## Ca3ZnMnO6 in R-3c
r2SCAN+U results
highest lattice vibrational frequency: 672 cm-1
phonon band center: 327 cm-1
Debye temperature from the mean lattice vibrational frequency: 628 K
widest gap in the phonon density of states: 30 cm-1
zero-point energy (ZPE): 60.9 meV/atom
specific heat at constant volume at 298 K: 0.651 J/g·K